First-principles data

- V_OH defect (one H inside an O vacancy) in a-In-Ga-Zn-O with In:Ga:Zn = 1:2:1: HISS (remark: a learned potential made the glass; not checked against measurements; leaves out levels buried in the valence band; some of its traps are shallow in r2SCAN, and may ionise in a larger cell) standard deviation over sites of the filled Kohn-Sham defect level (charge -1) 0.47 eV
- O vacancy occupied by a single H atom in a-In$_{2}$O$_{3}$: r²SCAN (remark: a learned potential made the glass; not checked against measurements; only 7 of 21 sites gave a value; leaves out levels buried in the valence band; some of its traps are shallow in r2SCAN, and may ionise in a larger cell) standard deviation over sites of the filled Kohn-Sham defect level (charge -1) 0.25 eV
- V_OH defect (one H inside an O vacancy) in a-In-Ga-Zn-O with In:Ga:Zn = 3:2:1: r²SCAN (remark: a learned potential made the glass; not checked against measurements; leaves out levels buried in the valence band; some of its traps are shallow in r2SCAN, and may ionise in a larger cell) standard deviation over sites of the filled Kohn-Sham defect level (charge -1) 0.31 eV
- V_OH defect (one H inside an O vacancy) in a-In-Ga-Zn-O with In:Ga:Zn = 2:3:1: HSE06 (relaxed in HSE06) (remark: a learned potential made the glass; not checked against measurements; leaves out levels buried in the valence band; some of its traps are shallow in r2SCAN, and may ionise in a larger cell) standard deviation over sites of the filled Kohn-Sham defect level (charge -1) 0.37 eV